DFT results

compound	case	theory	remark	segregation energy relative to the most stable site in bulk Cu (negative = favourable) [eV]
Ge diffusion along the Σ11 symmetric tilt grain boundary of fcc Cu with boundary plane (113) and tilt axis [11̄0]	-	r2SCAN	this method missed its lab check	-0.14
boundary diffusion of Pd along the commensurate (coincidence) Cu(111)/3C-SiC(111) interface, Si termination	periodic interface cell with 13:9 surface cells, 13.9° between the lattices, SiC strain -1.4% × -1.4%	r2SCAN	this method missed its lab check; an idealized interface	-0.26
Co diffusion along the coincidence interface of Cu(111) with N-terminated wurtzite AlN(000-1)	periodic interface cell with 13:9 surface cells, 13.9° between the lattices, AlN strain -2.2% × -2.2%	PBEsol	the same calculation in r2SCAN missed its lab check; an idealized interface; the cell's two interfaces act on each other across the thin layer	-0.03